First-principles data

compound	symmetry	functional	shear modulus μ [GPa]	Young's modulus of elasticity [GPa]
β′-molybdic anhydride	-	r2SCAN	42	89
As2La4NdO6P2Ru4	No. 107	r2SCAN	45	116